crystal	space group	system	functional	remark	energy of formation [eV]
Pd14CrTe	P4/mmm, #123	neutral missing Pd atom (VPd) (site 2 of 5), vs. pure elements, 32 atoms/cell	SevenNet-0 (machine-learned potential)	-	0.71
TiSrF5	C2/c, #15	neutral Ti on the Sr site (TiSr), vs. pure elements, 28 atoms/cell	SevenNet-l3i5 (machine-learned potential)	-	4.04
Ca2Mg3Au2Ga	Cm	neutral Au vacancy (next to 3 Ca, 1 Ga and 5 Mg), 48-atom cell, from the pure elements	vdW-DF-cx	doubtful: it includes the strain energy of another functional's geometry	2.08
Zn8PdZr3	Cm, #8	neutral missing Zn atom (VZn) (site 1 of 4), vs. pure elements, 36 atoms/cell	HSE	doubtful: it includes the strain energy of another functional's geometry	0.85
Zn6MgO7	R3, #146	neutral interstitial H atom (H_i), vs. pure elements, 28 atoms/cell	LDA	doubtful: it includes the strain energy of another functional's geometry	0.86
Ti8CN4	R-3m, #166	neutral missing N atom (VN) (site 1 of 2), vs. pure elements, 26 atoms/cell	r²SCAN+D3(BJ)	-	4.37
TiZr2S6	P-3m1, #164	neutral missing S atom (VS) (site 1 of 3), vs. pure elements, 36 atoms/cell	SevenNet-0+D3(BJ) (machine-learned potential)	-	2.05
PdTi2Si2	P4/mbm, #127	neutral missing Ti atom (VTi), vs. pure elements, 30 atoms/cell	OFR2	doubtful: it includes the strain energy of another functional's geometry	2.55
CrScMgS4	Imma, #74	neutral Cr on the Mg site (CrMg), vs. pure elements, 28 atoms/cell	HSE	doubtful: it includes the strain energy of another functional's geometry	1.67
In7PAsSb5	P1, #1	neutral missing Sb atom (VSb) (site 3 of 5), vs. pure elements, 28 atoms/cell	AM05	doubtful: it includes the strain energy of another functional's geometry	2.21
SnCs3PSe7	P-1, #2	neutral missing Se atom (VSe) (site 4 of 7), vs. pure elements, 24 atoms/cell	HSE	doubtful: it includes the strain energy of another functional's geometry	0.70
Al5InP6	C222, #21	neutral In on the P site (InP) (next to 4 Al), vs. pure elements, 24 atoms/cell	PET-OMat-S (machine-learned potential)	-	3.84
Hf4SSe5Te2	P3m1, #156	neutral Te on the Se site (TeSe) (site 2 of 5), vs. pure elements, 36 atoms/cell	HSE06+D3(BJ)	doubtful: it includes the strain energy of another functional's geometry	0.84
SrGe2	Pnma, #62	neutral missing Ge atom (VGe) (site 3 of 3), germanium-rich, 24 atoms/cell	LDA	doubtful: it includes the strain energy of another functional's geometry	1.38
ZrSrGeO5	C2/c, #15	neutral missing O atom (VO) (site 1 of 3), vs. pure elements, 32 atoms/cell	r²SCAN+D3(BJ)	doubtful: it includes the strain energy of another functional's geometry	7.34
Pb2Ag5O6	P-31m, #162	neutral interstitial B atom (B_i), vs. pure elements, 26 atoms/cell	r²SCAN	-	-3.49
ordered Ga0.75Al0.25N	R3m, #160	neutral missing Ga atom (VGa) (site 3 of 3), vs. pure elements, 32 atoms/cell	r²SCAN	-	7.23
YCuIn5	P4/mmm	neutral Cu-on-In antisite (12-fold site), 28-atom cell, from the pure elements	HSE	doubtful: it includes the strain energy of another functional's geometry	0.30
Tl9Pd13	P-3m1, #164	neutral Pd self-interstitial (Pd_i), thallium-rich, 44 atoms/cell	LDA	doubtful: it includes the strain energy of another functional's geometry	0.74
In2ZnIr	P63/mmc, #194	neutral interstitial Ne atom (Ne_i), vs. pure elements, 32 atoms/cell	AM05	doubtful: it includes the strain energy of another functional's geometry	2.48
Y2IrPt3Al4	P-4m2	neutral Pt-on-Ir antisite, 40-atom cell, from the pure elements	GGA-PBEsol	-	-0.50
GaBP2	Pmc21, #26	neutral Ga self-interstitial (Ga_i), vs. pure elements, 32 atoms/cell	HSE	doubtful: it includes the strain energy of another functional's geometry	3.93
Zn3Cu2Ca	P6/mmm, #191	neutral missing Zn atom (VZn), vs. pure elements, 36 atoms/cell	HSE	doubtful: it includes the strain energy of another functional's geometry	1.07
GaCr2C	R-3m, #166	neutral missing Ga atom (VGa), vs. pure elements, 28 atoms/cell	MACE-MPA-0 (machine-learned potential)	-	1.83